First-principles data

PBE gives a (100)-oriented IrLaSi3 surface (space group #107) (film thickness 4.3 Å) a surface energy per unit area of 1.3 J m⁻². PET-OMat-S+D3(BJ) (machine-learned potential) predicts that a (100)-oriented VNa3O4 surface (space group #121) (film thickness 7.5 Å) has a surface energy per unit area of 1.0 J m⁻². PBE+D3(BJ) predicts that the (10-10) surface of InAlO3 (space group P63/mmc) (11.3 Å film) (remark: doubtful: it includes the strain energy of another functional's geometry) has a surface energy per unit area of 1.2 J m⁻². PBE predicts that a (010)-oriented TiZrSi2 surface (space group #11) (film thickness 5.6 Å) has a surface energy per unit area of 1.8 J m⁻². PBE gives a (100)-oriented PdSi surface (space group #129) (film thickness 13.6 Å) a surface energy per unit area of 1.1 J m⁻². PBEsol predicts that a (0001)-oriented α-quartz SiO2 surface (film thickness 10.9 Å) has a surface energy per unit area of 2.3 J m⁻². In the lab, SiO2 (quartz, P3121) shows a mean surface energy of 0.78 J/m² (powder). PBE gives the (010) surface of M-YTaO4 (space group C2/c) (16.6 Å film) a surface energy per unit area of 1.3 J m⁻². revPBE+D3(BJ) gives the (010) surface of BaZn2As2 (space group Pnma) (6.3 Å film) (remark: doubtful: it includes the strain energy of another functional's geometry) a surface energy per unit area of 1.0 J m⁻². PBEsol predicts that a (10-10)-oriented In surface (space group #194) (film thickness 5.8 Å) has a surface energy per unit area of 0.4 J m⁻². Experimentally, In (I4/mmm) has a mean surface energy of 0.63 J/m² (generally measured just below the melting point). r2SCAN+rVV10 gives a (001)-oriented ZrHfSr2O6 surface (space group #14) (film thickness 11.7 Å) (remark: doubtful: it includes the strain energy of another functional's geometry) a surface energy per unit area of 1.6 J m⁻². EAM (force field) gives a (001)-oriented CuAl2 surface (space group #10) (film thickness 19.7 Å) a surface energy per unit area of 1.3 J m⁻². r2SCAN predicts that the (100) surface of Au5CuSn6 (space group C2/m) (19.8 Å film) (remark: doubtful: it includes the strain energy of another functional's geometry) has a surface energy per unit area of 0.7 J m⁻². PBE gives the (10-10) surface of cinnabar-type CdTe (space group P3221) (13.3 Å film) a surface energy per unit area of 0.3 J m⁻². LAK gives a (010)-oriented AlGa2N3 surface (space group #71) (film thickness 8.3 Å) (remark: doubtful: it includes the strain energy of another functional's geometry) a surface energy per unit area of 1.0 J m⁻². PBEsol gives a (100)-oriented InScN2 surface (space group #12) (film thickness 20.6 Å) a surface energy per unit area of 1.0 J m⁻². PET-OMAD-S+D3(BJ) (machine-learned potential) predicts that the (110) surface of rock-salt BaTe (space group Fm-3m) (4.9 Å film) has a surface energy per unit area of 0.6 J m⁻².